crystal  symmetry  system  functional  remark  principal ²⁹Si hyperfine value (smallest in size) [MHz]  principal ²⁹Si hyperfine value (middle in size) [MHz]  principal ²⁹Si hyperfine value (largest in size) [MHz]
3C-silicon carbide  -  B–B defect pair (B_C–B_C), 3C polytype, charge +1, spin 1/2, about Cs symmetry, nucleus: Si with 3 C at 1.88 to 1.89 Å and 1 B at 1.94 Å, 1.94 Å from the atom with the most spin, mean of 2 alike  DFT-HSE06  probably depends on the cell's size; the isotropic part lacks core polarization  8.99  9.91  10.1
diamond cubic Si  Fd-3m  Sn on Si's site next to interstitial Ni, charge +1, spin 1/2, about Cs symmetry, nucleus: Si with 4 Si at 2.36 Å, 5.9 Å from the atom with the most spin, mean of 2 alike  DFT-HSE06  sensitive to the k-mesh; the isotropic part lacks core polarization  -3.99  -4.31  -10.6